SiH3N(CH3)2(ads) → N(CH3)2(ads) + SiH3(ads) on CoSi2(111) with Si termination by rev-vdW-DF2 (remark: this method missed its lab check; the surface itself rearranges; only an estimate, as no saddle converged) => energy barrier for the surface reaction from the adsorbed initial state 0.70 eV, transition-state energy relative to the gas-phase reactant -0.30 eV